DFT results

Q: What does r2SCAN+rVV10 give for YbBrCl₂ (C2/m, No. 12)?
A: The magnetic moment per atom is 0.00 Bohr magnetons per atom.

Q: What does r2SCAN+rVV10 give for GaCl4 (C2/m)?
A: The main component V_zz of the EFG tensor at Ga is -10.6 ×10²¹ V/m², the electric field gradient asymmetry η at the gallium nucleus is 0.82, the modulus of the gallium nuclear quadrupole coupling e²Qq/h is 43.8 MHz and the max. NQR freq. (Ga) is 24.2 MHz.

Task: estimate the r2SCAN meta-GGA result for Ba₄PdAu₃ (Pmm2, No. 25).
Answer: average volume per atom 33.0 Å3/atom

Task: estimate the r2SCAN+U+rVV10 result for C₁₀H₂₂MnN₄O₁₆P₄ (P-1, No. 2).
Answer: Bader volume averaged over N sites 12.4 Å^3, Bader volume averaged over H sites 3.4 Å^3, Bader volume averaged over Mn sites 9.9 Å^3, Bader volume averaged over C sites 9.1 Å^3, Bader volume averaged over P sites 3.5 Å^3 and Bader volume averaged over O sites 16.9 Å^3

Task: estimate the r2SCAN+rVV10 result for Ba₂SnP₂ (P2₁/c, No. 14).
Answer: splitting of the top two valence bands 0.08 eV

Q: What does r2SCAN meta-GGA give for LaFeIn2 (Cmcm)?
A: The shortest Fe–In distance is 2.77 angstrom and the shortest La–Fe distance is 3.14 angstrom.

Q: What does r2SCAN+rVV10 give for La₆Bi₂As₃Te (C2/m, No. 12)?
A: The Bader volume averaged over La sites is 24.0 Å^3, the Bader volume averaged over Bi sites is 44.9 Å^3, the Bader volume averaged over As sites is 36.9 Å^3 and the Bader volume averaged over Te sites is 42.8 Å^3.

Q: What does r2SCAN meta-GGA give for Li₄BaAg₂ (P4₂/mnm, No. 136)?
A: The average volume per atom is 23.4 Å3/atom.

Q: What does r2SCAN meta-GGA give for SrPdAs (P-6m2)?
A: The reflection dip wavelength λ_dip is 690 nm and the reflectance at the dip is 32 %.

Q: What does r2SCAN+rVV10 give for the Mössbauer signal from 193Ir nuclei in Th₆IrCl₁₅ (Im-3m, No. 229)?
A: The isomer shift at Ir nuclei with respect to a metallic Ir absorber is 4.07 mm/s and the ΔE_Q(Ir) is 0.00 mm/s.

Q: What does r2SCAN+U+rVV10 shifted to the HSE06 gap give for CdInVCl₆ (C2, No. 5)?
A: The zero-frequency electronic refractive index is 2.04, the electronic part of the relative permittivity (ε_el) is 4.16, the real part of the complex refractive index at 589 nm is 1.64, the long-wavelength Δn is 0.157, the Δn(589 nm) is 0.760 and the energy at which direct absorption first reaches 1 per micrometre is 1.69 eV.

Q: What does r2SCAN meta-GGA give for BaNiPdGa (R3m, No. 160)?
A: The modulus of the nickel nuclear quadrupole coupling e²Qq/h is 14.4 MHz, the max. NQR freq. (Ni) is 7.18 MHz, the main component V_zz of the EFG tensor at Pd is 10.9 ×10²¹ V/m², the electric field gradient asymmetry η at the palladium nucleus is 0.00, the modulus of the palladium nuclear quadrupole coupling e²Qq/h is 174 MHz and the max. NQR freq. (Pd) is 52.2 MHz.

Q: What does r2SCAN meta-GGA give for ZrCo₄Zn (F-43m, No. 216)?
A: The ε′(633 nm) is -3.4 and the imaginary part of the dielectric constant at a wavelength of 633 nm is 25.

Task: estimate the r2SCAN meta-GGA result for Y₅Ag₂ (C2/c, No. 15).
Answer: bulk modulus B 49 GPa

Q: What does r2SCAN meta-GGA give for La₂AuAl₆Ge₄ (R-3m, No. 166)?
A: The ε′(633 nm) is 8.9 and the imaginary part of the dielectric constant at a wavelength of 633 nm is 18.

Task: estimate the r2SCAN meta-GGA result for Y₅As₄Se (Immm, No. 71).
Answer: Y 4d contribution to N(E_F) in states per eV per Y atom 0.30, As 4s contribution to N(E_F) in states per eV per As atom 0.001, As 4p contribution to N(E_F) in states per eV per As atom 0.056 and Se 4p contribution to N(E_F) in states per eV per Se atom 0.036